Calculated properties

Crystal; Space group; Method; Formation enthalpy [eV per atom]
titanium orthosilicate; P4122; PBE; -2.90